Calculated properties

crystal & symmetry & system & method & remark & E_f [eV] \\
\hline
Hf2TiSiO8 & Cmm2 & neutral O vacancy (site 2 of 4), 24-atom cell, from the pure elements & r²SCAN & doubtful: a missing or small moment may come from starting with too little spin, or none & 6.34 \\